Q: What does DFT-LDA give for IrPtNi2Si4 in Pm (remark: doubtful: it includes the strain energy of another functional's geometry)?
A: The ΔE_f is -0.7 eV per atom.

Task: estimate the DFT (PBEsol) result for a sheet of Ge4TeSe3.
Answer: mixing enthalpy ΔH_mix with respect to GeSe and GeTe in the same 2D structure 11.20 meV atom⁻¹